| Crystal | Symmetry | System | Method | Unit cell dimension c [angstrom] | Calculated density [g/cc] | Average nearest-neighbor distance ⟨d$_{NN}$⟩ [angstrom] | Minimum first-shell distance around Ti [angstrom] | Largest Ti–ligand distance in the first coordination shell [angstrom] | Strain perpendicular to the (100) plane [%] |
|---|---|---|---|---|---|---|---|---|---|
| sodium lanthanum titanate | I$\bar{4}$2m | +2.4% biaxial strain in the (100) plane | GGA-PBE | 8.064 | 4.838 | 2.093 | 1.965 | 2.033 | -1.797 |